Relaxed structures from a DFT study of the reaction O-H* + InMe3 → O-InMe2* + CH4 (first ligand exchange) on dried amorphous SiO2, with strained, exposed Si and 1.4 free OH per nm²

They can include metastable forms, forms that only their symmetry keeps from distorting, and reference structures, such as a clean host or a free molecule. Many lattices were held, and may come from another functional. Learned potentials proposed many of the starting structures, and made any amorphous part.

A slab (3 C, 17 H, 1 In, 58 O and 29 Si atoms), relaxed in r2SCAN+rVV10 with the first 34 atoms held:
108
Lattice="12.0481 0 0 -0.1842 12.0409 0 0 0 27.5" pbc="T T F"
H 6.495 8.504 6
H 1.397 2.37 6.221
H 5.891 4.253 6.189
H 11.44 11.547 6.235
O 0.269 11.591 6.618
O 0.771 2.226 6.933
O 8.161 3.645 7.092
H 10.633 4.226 7.212
Si 6.606 3.958 7.436
Si 6.571 8.685 7.449
Si 0.771 0.764 7.654
O 7.192 10.182 7.743
H 2.94 4.14 7.884
Si 9.444 3.98 8.027
O 5.941 2.668 8.148
O 7.549 7.546 8.092
O 5.076 8.57 8.086
O 2.237 0.405 8.21
O 6.488 5.182 8.481
O 9.145 0.083 8.704
O 11.695 0.874 8.784
O 9.067 5.368 8.81
O 3.884 10.753 8.875
O 9.703 2.679 8.951
Si 7.654 6.183 8.968
Si 7.948 10.878 9
Si 3.326 0.06 9.347
Si 10.2 1.178 9.301
Si 4.285 9.267 9.312
O 8.806 9.659 9.647
O 2.968 8.441 9.835
O 6.863 11.426 10.101
O 5.329 9.28 10.562
O 2.308 11.819 10.685
Si 2.977 4.296 9.353
O 3.077 5.889 9.518
Si 5.339 2.507 9.634
O 4.487 1.14 9.652
O 4.327 3.694 10.009
O 1.735 3.659 10.205
O 6.589 2.657 10.648
O 7.4 6.402 10.555
Si 2.869 7.041 10.602
O 10.465 1.079 10.87
O 1.409 6.798 11.271
Si 9.108 9.532 11.28
O 9.169 3.253 11.537
O 4.094 7.122 11.672
O 10.521 10.18 11.728
Si 7.07 11.628 11.682
O 8.114 0.944 11.844
Si 7.734 2.522 11.756
Si 1.369 3.323 11.763
O 9.021 7.999 11.787
Si 10.452 2.301 11.921
O 11.811 3.158 11.886
Si 7.747 7.008 12.017
Si 5.055 8.419 11.955
O 7.948 10.339 12.087
Si 2.03 0.3 12.16
O 2.11 1.941 12.212
O 6.454 7.858 12.523
O 0.31 11.93 12.489
O 5.791 11.933 12.644
O 1.779 4.629 12.685
Si 1.207 6.169 12.753
O 4.32 9.384 13.017
Si 11.335 10.779 13.008
O 8.086 5.887 13.143
O 7.218 2.971 13.193
O 2.826 11.637 13.249
O 10.199 1.603 13.335
O 11.736 6.107 13.332
O 0.228 9.57 13.546
O 1.929 7.307 13.693
Si 3.614 10.439 14.021
O 10.262 11.34 14.149
Si 9.335 0.53 14.24
H 4.319 4.184 14.177
Si 6.261 0.087 14.279
O 7.696 11.726 14.313
Si 1.193 8.595 14.411
H 0.553 2.189 14.658
Si 7.537 2.65 14.756
Si 8.266 5.701 14.766
H 3.818 5.732 14.896
Si 11.397 6.369 14.913
O 2.471 9.56 14.868
O 4.851 11.181 14.865
O 6.251 1.582 14.995
H 1.942 1.18 15.107
C 4.032 4.679 15.107
O 9.804 6.16 15.132
O 8.819 1.75 15.259
O 7.84 4.177 15.278
O 0.064 7.806 15.356
C 1.255 1.951 15.461
H 6.391 6.557 15.589
O 7.335 6.745 15.577
O 0.143 5.192 15.743
H 4.865 4.625 15.817
In 2.315 3.741 16.078
H 0.684 1.559 16.306
H 0.145 5.251 16.707
C 1.956 4.455 18.12
H 2.128 5.531 18.219
H 0.95 4.219 18.485
H 2.653 3.956 18.8

A slab (3 C, 17 H, 1 In, 58 O and 29 Si atoms), relaxed in r2SCAN+rVV10 with the first 34 atoms held:
108
Lattice="12.0481 0 0 -0.1842 12.0409 0 0 0 27.5" pbc="T T F"
H 6.495 8.504 6
H 1.397 2.37 6.221
H 5.891 4.253 6.189
H 11.44 11.547 6.235
O 0.269 11.591 6.618
O 0.771 2.226 6.933
O 8.161 3.645 7.092
H 10.633 4.226 7.212
Si 6.606 3.958 7.436
Si 6.571 8.685 7.449
Si 0.771 0.764 7.654
O 7.192 10.182 7.743
H 2.94 4.14 7.884
Si 9.444 3.98 8.027
O 5.941 2.668 8.148
O 7.549 7.546 8.092
O 5.076 8.57 8.086
O 2.237 0.405 8.21
O 6.488 5.182 8.481
O 9.145 0.083 8.704
O 11.695 0.874 8.784
O 9.067 5.368 8.81
O 3.884 10.753 8.875
O 9.703 2.679 8.951
Si 7.654 6.183 8.968
Si 7.948 10.878 9
Si 3.326 0.06 9.347
Si 10.2 1.178 9.301
Si 4.285 9.267 9.312
O 8.806 9.659 9.647
O 2.968 8.441 9.835
O 6.863 11.426 10.101
O 5.329 9.28 10.562
O 2.308 11.819 10.685
Si 2.999 4.309 9.35
O 3.146 5.9 9.481
O 4.489 1.136 9.65
Si 5.344 2.499 9.634
O 4.331 3.683 10.016
O 1.75 3.714 10.227
O 6.593 2.641 10.644
O 7.401 6.399 10.556
Si 2.893 7.029 10.581
O 10.461 1.077 10.87
O 1.427 6.723 11.205
Si 9.107 9.528 11.281
O 9.162 3.251 11.533
O 4.103 7.116 11.667
O 10.519 10.182 11.726
Si 7.068 11.623 11.684
Si 7.731 2.516 11.759
Si 1.355 3.33 11.759
O 9.021 7.996 11.782
O 8.117 0.938 11.856
Si 10.444 2.302 11.918
O 11.802 3.161 11.865
Si 7.753 7.001 12.024
Si 5.059 8.418 11.955
O 7.945 10.334 12.087
Si 2.023 0.298 12.159
O 2.101 1.949 12.211
O 6.456 7.854 12.525
O 0.301 11.941 12.485
O 5.785 11.933 12.638
O 1.736 4.62 12.75
Si 1.159 6.2 12.713
O 4.319 9.389 13.006
Si 11.329 10.78 13.009
O 7.208 2.972 13.19
O 8.088 5.887 13.154
O 11.687 6.198 13.245
O 10.202 1.611 13.337
O 2.816 11.64 13.252
O 1.926 7.334 13.615
O 0.23 9.591 13.555
Si 3.603 10.431 14.018
O 10.252 11.348 14.142
Si 9.322 0.533 14.231
Si 6.251 0.087 14.276
O 7.685 11.725 14.311
H 4.099 5.352 14.438
Si 1.181 8.581 14.403
H 0.445 1.874 14.621
Si 7.528 2.656 14.755
Si 8.317 5.697 14.778
Si 11.472 6.276 14.906
O 2.472 9.545 14.861
O 4.841 11.18 14.86
O 6.239 1.586 14.989
O 9.858 6.089 15.125
H 1.988 1.234 15.253
O 8.808 1.751 15.251
O 7.815 4.18 15.279
O 0.088 7.771 15.336
C 1.203 1.977 15.399
In 1.958 3.979 15.374
C 3.74 5.179 15.456
O 0.246 5.13 15.615
H 6.468 6.626 15.609
O 7.419 6.764 15.603
H 3.504 6.138 15.922
H 4.512 4.663 16.031
H 0.723 1.821 16.368
H 1.195 4.562 18.008
H 2.244 3.117 18.215
H 2.925 4.755 18.418
C 2.04 4.135 18.554
H 1.784 4.099 19.612

A slab (3 C, 17 H, 1 In, 58 O and 29 Si atoms), relaxed in r2SCAN+rVV10 with the first 34 atoms held:
108
Lattice="12.0481 0 0 -0.1842 12.0409 0 0 0 27.5" pbc="T T F"
H 6.495 8.504 6
H 1.397 2.37 6.221
H 5.891 4.253 6.189
H 11.44 11.547 6.235
O 0.269 11.591 6.618
O 0.771 2.226 6.933
O 8.161 3.645 7.092
H 10.633 4.226 7.212
Si 6.606 3.958 7.436
Si 6.571 8.685 7.449
Si 0.771 0.764 7.654
O 7.192 10.182 7.743
H 2.94 4.14 7.884
Si 9.444 3.98 8.027
O 5.941 2.668 8.148
O 7.549 7.546 8.092
O 5.076 8.57 8.086
O 2.237 0.405 8.21
O 6.488 5.182 8.481
O 9.145 0.083 8.704
O 11.695 0.874 8.784
O 9.067 5.368 8.81
O 3.884 10.753 8.875
O 9.703 2.679 8.951
Si 7.654 6.183 8.968
Si 7.948 10.878 9
Si 3.326 0.06 9.347
Si 10.2 1.178 9.301
Si 4.285 9.267 9.312
O 8.806 9.659 9.647
O 2.968 8.441 9.835
O 6.863 11.426 10.101
O 5.329 9.28 10.562
O 2.308 11.819 10.685
Si 2.975 4.292 9.354
O 3.058 5.885 9.526
Si 5.339 2.507 9.635
O 4.486 1.141 9.651
O 4.333 3.7 10.005
O 1.74 3.629 10.194
O 7.391 6.404 10.553
Si 2.86 7.042 10.607
O 6.59 2.646 10.652
O 10.457 1.067 10.87
O 1.404 6.812 11.282
Si 9.113 9.531 11.276
O 9.167 3.243 11.543
O 4.1 7.122 11.663
O 10.528 10.17 11.723
Si 7.069 11.622 11.683
Si 7.73 2.517 11.764
Si 1.364 3.319 11.755
O 9.018 7.998 11.783
O 8.113 0.938 11.863
Si 10.452 2.29 11.921
O 11.804 3.15 11.872
Si 7.74 7.014 12.008
Si 5.049 8.422 11.957
O 7.954 10.337 12.086
Si 2.033 0.295 12.164
O 2.092 1.935 12.227
O 6.456 7.87 12.533
O 0.317 11.911 12.502
O 5.791 11.921 12.646
O 1.762 4.629 12.658
Si 1.206 6.17 12.765
O 4.317 9.387 13.017
Si 11.341 10.756 13.011
O 8.08 5.905 13.145
O 7.224 2.973 13.202
O 10.212 1.591 13.339
O 2.834 11.643 13.253
O 11.741 6.122 13.358
O 0.218 9.545 13.558
O 1.946 7.306 13.692
H 4.401 5.603 13.846
Si 3.61 10.438 14.028
O 10.258 11.322 14.144
Si 9.332 0.513 14.231
Si 6.261 0.074 14.282
O 7.695 11.704 14.319
H 4.883 3.972 14.357
Si 1.205 8.58 14.421
C 4.355 4.878 14.663
Si 8.293 5.666 14.748
Si 7.54 2.635 14.763
H 3.305 4.603 14.802
O 2.464 9.57 14.865
O 4.857 11.168 14.868
O 6.259 1.569 14.994
Si 11.425 6.356 14.959
O 9.808 6.157 15.118
O 8.825 1.732 15.256
O 7.889 4.16 15.277
H 7.189 7.529 15.449
O 0.098 7.788 15.38
O 7.24 6.581 15.607
O 0.125 5.258 15.888
H 11.757 4.4 16.001
H 4.79 8.439 16.182
In 5.085 5.715 16.534
C 4.599 7.779 17.034
H 3.542 7.89 17.292
H 5.824 3.322 17.716
H 5.19 8.13 17.883
C 5.936 4.367 18.015
H 7.003 4.581 18.13
H 5.464 4.495 18.992

A slab (3 C, 17 H, 1 In, 58 O and 29 Si atoms), relaxed in r2SCAN+rVV10 with the first 34 atoms held:
108
Lattice="12.0481 0 0 -0.1842 12.0409 0 0 0 27.5" pbc="T T F"
H 6.495 8.504 6
H 1.397 2.37 6.221
H 5.891 4.253 6.189
H 11.44 11.547 6.235
O 0.269 11.591 6.618
O 0.771 2.226 6.933
O 8.161 3.645 7.092
H 10.633 4.226 7.212
Si 6.606 3.958 7.436
Si 6.571 8.685 7.449
Si 0.771 0.764 7.654
O 7.192 10.182 7.743
H 2.94 4.14 7.884
Si 9.444 3.98 8.027
O 5.941 2.668 8.148
O 7.549 7.546 8.092
O 5.076 8.57 8.086
O 2.237 0.405 8.21
O 6.488 5.182 8.481
O 9.145 0.083 8.704
O 11.695 0.874 8.784
O 9.067 5.368 8.81
O 3.884 10.753 8.875
O 9.703 2.679 8.951
Si 7.654 6.183 8.968
Si 7.948 10.878 9
Si 3.326 0.06 9.347
Si 10.2 1.178 9.301
Si 4.285 9.267 9.312
O 8.806 9.659 9.647
O 2.968 8.441 9.835
O 6.863 11.426 10.101
O 5.329 9.28 10.562
O 2.308 11.819 10.685
Si 2.982 4.295 9.353
O 3.085 5.888 9.512
Si 5.341 2.503 9.633
O 4.487 1.139 9.65
O 4.333 3.693 10.01
O 1.742 3.657 10.204
O 6.596 2.64 10.641
O 7.395 6.403 10.552
Si 2.87 7.038 10.596
O 10.463 1.075 10.871
O 1.405 6.794 11.252
Si 9.11 9.527 11.279
O 9.168 3.247 11.541
O 4.095 7.118 11.668
O 10.525 10.168 11.73
Si 7.069 11.623 11.683
Si 7.733 2.517 11.757
Si 1.368 3.325 11.761
O 9.018 7.994 11.784
O 8.117 0.938 11.864
Si 10.455 2.299 11.92
O 11.808 3.163 11.878
Si 7.741 7.007 12.015
Si 5.051 8.417 11.955
O 7.952 10.337 12.087
Si 2.029 0.296 12.162
O 2.098 1.937 12.212
O 6.452 7.861 12.522
O 0.312 11.914 12.497
O 5.789 11.925 12.642
O 1.769 4.634 12.681
Si 1.197 6.176 12.738
O 4.313 9.384 13.012
Si 11.331 10.767 13.014
O 8.076 5.881 13.135
O 7.205 2.979 13.185
O 10.217 1.606 13.34
O 11.722 6.14 13.312
O 2.825 11.636 13.252
O 0.208 9.558 13.577
O 1.932 7.312 13.668
Si 3.611 10.436 14.022
O 10.251 11.338 14.143
Si 9.326 0.53 14.227
Si 6.256 0.081 14.278
H 4.113 5.146 14.346
O 7.69 11.724 14.316
Si 1.2 8.582 14.413
Si 7.521 2.652 14.747
Si 8.252 5.701 14.759
H 0.98 2.547 14.87
Si 11.396 6.361 14.909
O 2.472 9.553 14.867
O 4.85 11.174 14.865
O 6.242 1.581 14.986
O 9.806 6.115 15.116
H 2.556 1.837 15.211
O 8.812 1.759 15.241
O 7.821 4.177 15.275
C 4.061 5.36 15.416
O 0.102 7.76 15.369
H 3.986 6.44 15.568
H 6.391 6.596 15.577
O 7.343 6.76 15.567
C 1.727 2.393 15.658
O 0.124 5.204 15.789
H 11.708 4.362 15.864
H 4.977 4.993 15.897
H 1.279 1.776 16.441
In 2.441 4.3 16.451
C 2.039 4.931 18.487
H 1.72 5.977 18.481
H 1.25 4.332 18.945
H 2.935 4.856 19.107

A slab (3 C, 17 H, 1 In, 58 O and 29 Si atoms), relaxed in r2SCAN+rVV10 with the first 34 atoms held:
108
Lattice="12.0481 0 0 -0.1842 12.0409 0 0 0 27.5" pbc="T T F"
H 6.495 8.504 6
H 1.397 2.37 6.221
H 5.891 4.253 6.189
H 11.44 11.547 6.235
O 0.269 11.591 6.618
O 0.771 2.226 6.933
O 8.161 3.645 7.092
H 10.633 4.226 7.212
Si 6.606 3.958 7.436
Si 6.571 8.685 7.449
Si 0.771 0.764 7.654
O 7.192 10.182 7.743
H 2.94 4.14 7.884
Si 9.444 3.98 8.027
O 5.941 2.668 8.148
O 7.549 7.546 8.092
O 5.076 8.57 8.086
O 2.237 0.405 8.21
O 6.488 5.182 8.481
O 9.145 0.083 8.704
O 11.695 0.874 8.784
O 9.067 5.368 8.81
O 3.884 10.753 8.875
O 9.703 2.679 8.951
Si 7.654 6.183 8.968
Si 7.948 10.878 9
Si 3.326 0.06 9.347
Si 10.2 1.178 9.301
Si 4.285 9.267 9.312
O 8.806 9.659 9.647
O 2.968 8.441 9.835
O 6.863 11.426 10.101
O 5.329 9.28 10.562
O 2.308 11.819 10.685
Si 2.983 4.295 9.352
O 3.085 5.888 9.513
Si 5.341 2.503 9.634
O 4.486 1.139 9.651
O 4.334 3.693 10.011
O 1.743 3.654 10.202
O 6.597 2.638 10.641
O 7.394 6.402 10.552
Si 2.869 7.038 10.596
O 10.462 1.074 10.871
O 1.404 6.792 11.251
Si 9.109 9.526 11.279
O 9.167 3.245 11.541
O 4.093 7.119 11.668
O 10.524 10.167 11.731
Si 7.069 11.621 11.684
Si 7.733 2.515 11.757
Si 1.366 3.324 11.758
O 9.017 7.993 11.784
O 8.118 0.936 11.866
Si 10.454 2.297 11.921
O 11.807 3.162 11.874
Si 7.74 7.006 12.015
Si 5.051 8.417 11.955
O 7.951 10.335 12.087
Si 2.028 0.294 12.163
O 2.094 1.936 12.215
O 6.451 7.861 12.522
O 0.312 11.911 12.499
O 5.787 11.924 12.642
O 1.766 4.632 12.679
Si 1.193 6.174 12.737
O 4.313 9.386 13.01
Si 11.329 10.765 13.017
O 8.074 5.878 13.134
O 7.204 2.975 13.186
O 10.218 1.605 13.342
O 11.717 6.137 13.309
O 2.823 11.636 13.254
O 0.204 9.557 13.584
O 1.927 7.31 13.666
Si 3.609 10.435 14.022
O 10.249 11.338 14.143
Si 9.324 0.53 14.226
Si 6.254 0.079 14.278
O 7.689 11.722 14.316
H 4.047 5.304 14.405
Si 1.197 8.579 14.416
Si 7.518 2.65 14.748
H 1.449 2.541 14.766
Si 8.25 5.698 14.758
Si 11.394 6.355 14.907
O 2.47 9.55 14.866
O 4.848 11.173 14.866
O 6.24 1.579 14.986
O 9.804 6.108 15.115
O 8.81 1.757 15.241
O 7.815 4.176 15.275
O 0.1 7.754 15.371
C 4.048 5.463 15.485
H 6.388 6.603 15.566
O 7.341 6.76 15.563
H 4.019 6.536 15.698
C 1.752 2.471 15.814
H 11.746 4.336 15.815
O 0.128 5.199 15.782
H 2.559 1.733 15.87
H 4.972 5.04 15.903
H 0.912 2.088 16.401
In 2.44 4.409 16.548
H 1.636 6.109 18.527
C 2.007 5.081 18.562
H 1.249 4.457 19.038
H 2.906 5.07 19.184

A slab (3 C, 17 H, 1 In, 58 O and 29 Si atoms), relaxed in r2SCAN+rVV10 with the first 34 atoms held:
108
Lattice="12.0481 0 0 -0.1842 12.0409 0 0 0 27.5" pbc="T T F"
H 6.495 8.504 6
H 1.397 2.37 6.221
H 5.891 4.253 6.189
H 11.44 11.547 6.236
O 0.269 11.59 6.618
O 0.771 2.226 6.933
O 8.161 3.645 7.092
H 10.634 4.226 7.212
Si 6.606 3.958 7.436
Si 6.571 8.685 7.449
Si 0.771 0.764 7.654
O 7.192 10.182 7.744
H 2.94 4.14 7.884
Si 9.444 3.98 8.027
O 5.941 2.668 8.148
O 7.549 7.546 8.092
O 5.076 8.57 8.086
O 2.237 0.405 8.21
O 6.488 5.182 8.481
O 9.145 0.083 8.704
O 11.695 0.874 8.784
O 9.067 5.368 8.81
O 3.884 10.753 8.875
O 9.703 2.679 8.951
Si 7.654 6.183 8.968
Si 7.948 10.878 9
Si 3.326 0.06 9.346
Si 10.2 1.178 9.301
Si 4.285 9.267 9.312
O 8.806 9.659 9.647
O 2.968 8.441 9.835
O 6.863 11.426 10.101
O 5.329 9.28 10.562
O 2.308 11.819 10.685
Si 2.98 4.295 9.353
O 3.081 5.888 9.516
Si 5.34 2.504 9.634
O 4.487 1.139 9.651
O 4.331 3.693 10.009
O 1.74 3.655 10.204
O 6.594 2.642 10.643
O 7.395 6.403 10.552
Si 2.867 7.039 10.599
O 10.463 1.075 10.87
O 1.403 6.797 11.257
Si 9.108 9.528 11.279
O 9.168 3.247 11.542
O 4.092 7.12 11.671
O 10.524 10.17 11.73
Si 7.069 11.623 11.683
Si 7.732 2.518 11.758
Si 1.367 3.324 11.761
O 9.017 7.996 11.786
O 8.117 0.939 11.863
Si 10.455 2.298 11.921
O 11.807 3.163 11.879
Si 7.74 7.007 12.015
Si 5.051 8.418 11.956
O 7.951 10.337 12.088
Si 2.029 0.296 12.162
O 2.099 1.938 12.213
O 6.451 7.86 12.523
O 0.312 11.914 12.497
O 5.789 11.927 12.643
O 1.77 4.634 12.679
Si 1.198 6.175 12.743
O 4.314 9.386 13.014
Si 11.331 10.768 13.015
O 8.076 5.881 13.135
O 7.205 2.978 13.187
O 10.217 1.603 13.34
O 11.726 6.133 13.323
O 2.825 11.638 13.252
O 0.208 9.558 13.576
O 1.932 7.313 13.671
Si 3.611 10.438 14.023
O 10.252 11.337 14.146
Si 9.329 0.529 14.229
Si 6.257 0.082 14.279
H 4.053 5.08 14.302
O 7.692 11.723 14.317
Si 1.2 8.584 14.414
Si 7.524 2.651 14.748
H 0.879 2.53 14.841
Si 8.251 5.701 14.759
Si 11.394 6.363 14.918
O 2.471 9.555 14.868
O 4.85 11.177 14.866
O 6.245 1.582 14.988
O 9.801 6.123 15.118
H 2.416 1.75 15.206
O 8.815 1.757 15.244
O 7.826 4.176 15.276
C 4.018 5.287 15.373
O 0.102 7.763 15.372
H 3.939 6.367 15.532
C 1.611 2.351 15.637
H 6.382 6.586 15.571
O 7.332 6.754 15.566
H 4.944 4.925 15.836
O 0.111 5.208 15.81
H 11.684 4.373 15.892
H 1.128 1.768 16.426
In 2.412 4.228 16.426
C 2.082 4.774 18.5
H 2.056 5.86 18.608
H 1.139 4.365 18.869
H 2.888 4.392 19.133

A slab (2 C, 13 H, 1 In, 58 O and 29 Si atoms), relaxed in r2SCAN+rVV10 with the first 34 atoms held:
103
Lattice="12.0481 0 0 -0.1842 12.0409 0 0 0 27.5" pbc="T T F"
H 6.495 8.504 6
H 1.397 2.37 6.221
H 5.891 4.253 6.189
H 11.44 11.547 6.235
O 0.269 11.591 6.618
O 0.771 2.226 6.933
O 8.161 3.645 7.092
H 10.633 4.226 7.212
Si 6.606 3.958 7.436
Si 6.571 8.685 7.449
Si 0.771 0.764 7.654
O 7.192 10.182 7.743
H 2.94 4.14 7.884
Si 9.444 3.98 8.027
O 5.941 2.668 8.148
O 7.549 7.546 8.092
O 5.076 8.57 8.086
O 2.237 0.405 8.21
O 6.488 5.182 8.481
O 9.145 0.083 8.704
O 11.695 0.874 8.784
O 9.067 5.368 8.81
O 3.884 10.753 8.875
O 9.703 2.679 8.951
Si 7.654 6.183 8.968
Si 7.948 10.878 9
Si 3.326 0.06 9.347
Si 10.2 1.178 9.301
Si 4.285 9.267 9.312
O 8.806 9.659 9.647
O 2.968 8.441 9.835
O 6.863 11.426 10.101
O 5.329 9.28 10.562
O 2.308 11.819 10.685
Si 2.979 4.291 9.354
O 3.064 5.884 9.523
Si 5.342 2.506 9.635
O 4.484 1.142 9.652
O 4.335 3.699 10.008
O 1.744 3.633 10.2
O 6.592 2.645 10.649
O 7.393 6.404 10.554
Si 2.859 7.041 10.602
O 10.468 1.073 10.869
O 1.401 6.81 11.273
Si 9.103 9.522 11.28
O 9.171 3.244 11.537
O 4.093 7.12 11.667
O 10.517 10.169 11.728
Si 7.071 11.623 11.682
O 8.122 0.935 11.849
Si 7.737 2.514 11.759
Si 1.367 3.32 11.76
O 9.011 7.993 11.786
Si 10.455 2.296 11.92
O 11.809 3.158 11.879
Si 5.058 8.413 11.948
Si 7.75 6.987 12.027
O 7.94 10.328 12.085
Si 2.028 0.294 12.16
O 2.094 1.935 12.232
O 6.443 7.835 12.536
O 0.313 11.913 12.498
O 5.79 11.932 12.64
O 1.775 4.633 12.666
Si 1.198 6.173 12.755
O 4.336 9.366 13.036
Si 11.335 10.758 13.008
O 8.092 5.867 13.139
O 7.222 2.959 13.195
O 2.829 11.63 13.245
O 10.215 1.594 13.336
O 11.737 6.136 13.339
O 0.229 9.553 13.548
H 5.029 4.974 13.62
O 1.955 7.302 13.687
Si 3.615 10.437 14.021
O 10.264 11.327 14.148
Si 9.336 0.518 14.231
Si 6.265 0.09 14.275
O 7.697 11.717 14.305
Si 1.198 8.576 14.411
H 3.475 5.02 14.491
C 4.556 5.028 14.603
Si 7.552 2.651 14.76
Si 8.248 5.727 14.79
Si 11.411 6.346 14.947
O 2.474 9.556 14.863
O 4.854 11.182 14.861
O 6.264 1.579 15
O 9.822 6.103 15.123
H 4.855 4.155 15.189
O 8.832 1.734 15.257
O 7.858 4.163 15.286
O 0.098 7.784 15.367
O 7.299 6.733 15.55
In 5.235 6.772 15.629
O 0.166 5.254 15.847
H 11.781 4.407 15.982
H 5.351 9.29 16.563
C 4.856 8.398 16.95
H 3.795 8.596 17.087
H 5.313 8.137 17.907

A slab (2 C, 13 H, 1 In, 58 O and 29 Si atoms), relaxed in r2SCAN+rVV10 with the first 34 atoms held:
103
Lattice="12.0481 0 0 -0.1842 12.0409 0 0 0 27.5" pbc="T T F"
H 6.495 8.504 6
H 1.397 2.37 6.221
H 5.891 4.253 6.189
H 11.44 11.547 6.235
O 0.269 11.591 6.618
O 0.771 2.226 6.933
O 8.161 3.645 7.092
H 10.633 4.226 7.212
Si 6.606 3.958 7.436
Si 6.571 8.685 7.449
Si 0.771 0.764 7.654
O 7.192 10.182 7.743
H 2.94 4.14 7.884
Si 9.444 3.98 8.027
O 5.941 2.668 8.148
O 7.549 7.546 8.092
O 5.076 8.57 8.086
O 2.237 0.405 8.21
O 6.488 5.182 8.481
O 9.145 0.083 8.704
O 11.695 0.874 8.784
O 9.067 5.368 8.81
O 3.884 10.753 8.875
O 9.703 2.679 8.951
Si 7.654 6.183 8.968
Si 7.948 10.878 9
Si 3.326 0.06 9.347
Si 10.2 1.178 9.301
Si 4.285 9.267 9.312
O 8.806 9.659 9.647
O 2.968 8.441 9.835
O 6.863 11.426 10.101
O 5.329 9.28 10.562
O 2.308 11.819 10.685
Si 3 4.31 9.35
O 3.154 5.901 9.479
O 4.49 1.134 9.65
Si 5.344 2.498 9.634
O 4.331 3.68 10.016
O 1.75 3.718 10.227
O 6.593 2.641 10.644
O 7.402 6.4 10.557
Si 2.9 7.028 10.581
O 10.458 1.075 10.869
O 1.436 6.714 11.206
Si 9.11 9.531 11.278
O 9.161 3.251 11.532
O 4.111 7.117 11.666
O 10.522 10.183 11.721
Si 7.068 11.625 11.683
Si 7.729 2.52 11.762
Si 1.355 3.33 11.759
O 9.024 8 11.782
O 8.113 0.941 11.863
Si 10.442 2.301 11.916
O 11.802 3.157 11.862
Si 7.755 7.003 12.021
Si 5.062 8.419 11.958
O 7.95 10.339 12.087
Si 2.025 0.299 12.159
O 2.101 1.949 12.212
O 6.466 7.869 12.524
O 0.302 11.94 12.484
O 5.785 11.931 12.639
Si 1.165 6.198 12.716
O 1.735 4.614 12.756
O 4.321 9.39 13.009
Si 11.33 10.78 13.006
O 7.208 2.981 13.191
O 8.096 5.902 13.158
O 11.692 6.198 13.244
O 10.199 1.608 13.333
O 2.818 11.642 13.253
O 1.928 7.341 13.61
O 0.226 9.59 13.557
Si 3.603 10.432 14.019
O 10.247 11.343 14.139
Si 9.32 0.531 14.229
Si 6.251 0.089 14.276
O 7.683 11.717 14.318
Si 1.181 8.582 14.405
H 0.282 1.859 14.59
Si 7.531 2.66 14.756
Si 8.312 5.691 14.782
H 4.509 4.429 14.942
Si 11.474 6.276 14.906
O 2.468 9.55 14.858
O 4.843 11.18 14.861
O 6.242 1.587 14.984
H 3.61 5.959 15.027
O 9.855 6.113 15.116
O 8.807 1.748 15.248
H 1.758 1.151 15.304
O 7.838 4.178 15.28
O 0.09 7.771 15.336
C 1.014 1.943 15.394
In 1.889 3.895 15.351
C 3.729 4.974 15.478
O 0.235 5.124 15.615
O 7.307 6.646 15.621
H 7.48 7.59 15.615
H 0.486 1.842 16.346
H 4.039 5.095 16.518

A slab (2 C, 13 H, 1 In, 58 O and 29 Si atoms), relaxed in r2SCAN+rVV10 with the first 34 atoms held:
103
Lattice="12.0481 0 0 -0.1842 12.0409 0 0 0 27.5" pbc="T T F"
H 6.495 8.504 6
H 1.397 2.37 6.221
H 5.891 4.253 6.189
H 11.44 11.547 6.235
O 0.269 11.591 6.618
O 0.771 2.226 6.933
O 8.161 3.645 7.092
H 10.633 4.226 7.212
Si 6.606 3.958 7.436
Si 6.571 8.685 7.449
Si 0.771 0.764 7.654
O 7.192 10.182 7.743
H 2.94 4.14 7.884
Si 9.444 3.98 8.027
O 5.941 2.668 8.148
O 7.549 7.546 8.092
O 5.076 8.57 8.086
O 2.237 0.405 8.21
O 6.488 5.182 8.481
O 9.145 0.083 8.704
O 11.695 0.874 8.784
O 9.067 5.368 8.81
O 3.884 10.753 8.875
O 9.703 2.679 8.951
Si 7.654 6.183 8.968
Si 7.948 10.878 9
Si 3.326 0.06 9.347
Si 10.2 1.178 9.301
Si 4.285 9.267 9.312
O 8.806 9.659 9.647
O 2.968 8.441 9.835
O 6.863 11.426 10.101
O 5.329 9.28 10.562
O 2.308 11.819 10.685
Si 3.07 4.284 9.359
O 3.156 5.878 9.515
O 4.48 1.133 9.641
Si 5.381 2.455 9.634
O 4.433 3.689 10.034
O 1.839 3.623 10.198
O 7.363 6.409 10.543
O 6.698 2.363 10.578
Si 2.873 7.028 10.588
O 10.385 1.055 10.877
O 1.4 6.751 11.21
Si 9.111 9.485 11.257
O 9.149 3.199 11.583
O 10.554 10.1 11.61
O 11.815 3.178 11.726
Si 1.382 3.322 11.734
O 4.086 7.116 11.672
Si 7.043 11.566 11.705
Si 7.725 2.482 11.793
O 9.001 7.965 11.779
Si 10.492 2.296 11.922
Si 7.708 6.995 12.015
Si 5.03 8.419 11.958
Si 1.985 0.286 12.147
O 7.961 10.306 12.08
O 8.153 0.871 12.187
O 2.057 1.924 12.237
O 0.264 11.898 12.424
O 6.442 7.892 12.523
O 5.728 11.886 12.594
O 1.752 4.623 12.666
Si 1.154 6.159 12.709
Si 11.261 10.762 12.92
O 4.264 9.376 13.006
O 6.993 3.072 13.064
O 8.018 5.863 13.114
O 11.679 6.098 13.267
O 2.749 11.617 13.252
O 10.354 1.626 13.352
O 1.859 7.332 13.613
O 0.111 9.589 13.592
Si 9.146 0.559 13.931
O 10.043 11.32 13.882
Si 3.523 10.408 14.012
Si 6.157 0.063 14.255
Si 1.098 8.569 14.386
O 7.55 11.642 14.383
Si 7.327 2.714 14.626
Si 8.146 5.727 14.759
O 2.382 9.533 14.849
O 4.756 11.159 14.849
O 6.084 1.602 14.865
O 8.636 1.806 14.923
Si 11.34 6.287 14.878
O 9.75 6.039 15.071
O 7.653 4.191 15.224
O 0.007 7.729 15.316
O 7.234 6.759 15.518
H 9.604 9.327 15.46
H 11.759 4.317 15.832
O 0.099 5.194 15.769
H 4.537 8.294 16.169
In 7.181 8.628 16.372
C 9.178 9.359 16.462
H 9.213 10.383 16.832
C 5.14 8.726 16.969
H 9.762 8.707 17.115
H 4.8 9.736 17.19
H 5.03 8.096 17.855
